| crystal | system | functional | remark | s-electron gain inside the atomic sphere vs. the same atom with no defect |
|---|---|---|---|---|
| amorphous InGaZnO$_{4}$ | Zn atom (with a share of the trapped electrons; neighbours O at 2.02, 2.05 and 2.08 Å; nearest metal Ga at 2.50 Å; 1.48 Å from the defect) at an O vacancy (charge 0; the missing O was bonded to 1 Ga and 2 Zn; nearest metals Ga at 1.5 Å, Zn at 1.5 Å, Zn at 2.2 Å, Ga at 3.2 Å and Ga at 3.6 Å) | DFT (r2SCAN) | a learned potential made the glass | 0.08 |